Y3O4At (P4/mmm) | PET-MAD-S 1.6 (machine-learned potential) | lowest optical phonon frequency at Γ (imaginary shown as negative) 32.62 1/cm
AuS₂Cl (C222₁, No. 20) | PET-OMat-S+D3(BJ) (machine-learned potential) | lowest optical phonon frequency at Γ (imaginary shown as negative) 52.72 1/cm
Pt₅Eu (P6/mmm, No. 191) | PET-OMat-S (machine-learned potential) | lowest optical phonon frequency at Γ (imaginary shown as negative) 44.31 1/cm
SrMgS2 (Pmmn) | PBEsol | lowest optical phonon frequency at Γ (imaginary shown as negative) 64.49 1/cm | average high-frequency dielectric constant 5.050 | long-wavelength index of refraction (isotropic average) 2.247